Computed values

compound, symmetry, case, theory, remark, largest spin moment on one atom [μB]
UMnO4, Imma, -, r2SCAN, -, 4.381
Fe₂CuSrF₈, Cmmm, -, r2SCAN, -, 3.938
CuFeI4, C2, -, r2SCAN, -, 3.714
Sr2IrNiO6, I4/m, "(100) surface, 10.9 Å film", r²SCAN+rVV10, -, 1.625
Rb2ReBr6, Fm-3m, "neutral Re vacancy, 36-atom cell", r2SCAN, not the ground state, 1.974
NbVO₄(001) surface, I4₁/a, 12.6 Å thick film, HISS, -, 1.671
Mg2MnBr6, P-31m, -, DD-RSH-CAM, -, 4.747
BaVS₃ (barium vanadium sulfide), C222₁, "(110) surface, 5.7 Å thick film", r2SCAN, -, 0.959
VHfO₄, P2₁/c, -, r2SCAN, -, 0.850
RuTlF6, R-3m, -, HSE06, -, 1.895
Ti₂OF₅, Imm2, "scandium dopant on a titanium site, sublattice concentration 1/8", HISS, "doubtful: the cells may differ in a second way, such as a distortion that only some of them made, so their differences needn't come from the stated change", 0.781
PdNa₂H₄, I4/mmm, "iron dopant on a palladium site, sublattice concentration 1/4", r2SCAN, doubtful, 1.741